compound  space group  system  theory  remark  energy of formation [eV]
Sb2SnSe5  P1  neutral Sb vacancy (site 1 of 2), 32-atom cell, from the pure elements  mBEEF  doubtful: it includes the strain energy of another functional's geometry  1.2
Ga3B2As5  Imm2  neutral As vacancy (next to 2 B and 2 Ga), 50-atom cell, from the pure elements  DFT (LDA)  doubtful: it includes the strain energy of another functional's geometry  3.0
Pt₂Se₄Te₂V  No. 12  neutral Va(Te) defect, 27-atom simulation cell, with respect to the elemental phases  PET-OMat-S (machine-learned potential)  doubtful: it includes the strain energy of another functional's geometry  1.3
Ag₂AlS₄Sb  No. 1  neutral V(S) defect (site 4 of 4), 32-atom simulation cell, with respect to the elemental phases  DFT (PBEsol)  -  1.5
Ir₆Nb₇  No. 166  neutral V(Nb) defect (8-fold site), 52-atom supercell, Ir-rich conditions  DFT (PBEsol)  -  2.6
Cu₄Sc₃Y  No. 123  neutral V(Sc) defect (site 3 of 3), 32-atom simulation cell, with respect to the elemental phases  r²SCAN+SOC  -  2.8
CaCuGa₂Pt  No. 119  neutral Cu(Ga) defect, 25-atom simulation cell, with respect to the elemental phases  DFT (r2SCAN)  -  1.0
Mo₂S₂SeTe  No. 187  neutral Te(S) defect (site 1 of 2), 36-atom simulation cell, with respect to the elemental phases  r²SCAN+D3(BJ)  -  1.1
SSeSn  No. 5  neutral Se(S) defect, 36-atom simulation cell, with respect to the elemental phases  hybrid DFT (HSE06)  doubtful: it includes the strain energy of another functional's geometry  0.1
MoSe₈V₃  No. 6  neutral Va(V) defect (site 1 of 3), 24-atom simulation cell, with respect to the elemental phases  DFT (r2SCAN)  doubtful: it includes the strain energy of another functional's geometry  4.3
silicon monophosphide  -  neutral V(P) defect in a sheet, 64-atom supercell, P-rich conditions  hybrid DFT (HSE06)  doubtful: it includes the strain energy of another functional's geometry  3.4
CoY₂Zn  No. 123  neutral V(Zn) defect, 32-atom simulation cell, with respect to the elemental phases  MACE-MPA-0 (machine-learned potential)  -  1.2
Se₄TaW  No. 51  neutral V(W) defect, 24-atom simulation cell, with respect to the elemental phases  OFR2  doubtful: it includes the strain energy of another functional's geometry  3.4
AgCuZn2  I-4m2  neutral Zn vacancy (site 2 of 2), 36-atom cell, from the pure elements  DFT (PBEsol)  -  0.7
Cd3Hg2SeTe4  R3m  neutral Cd vacancy (next to 4 Te), 40-atom cell, from the pure elements  DFT (PBEsol)  -  2.1
InLa₂Pt₃Zn₄  No. 115  neutral In(La) defect, 30-atom simulation cell, with respect to the elemental phases  DFT (r2SCAN)  -  2.4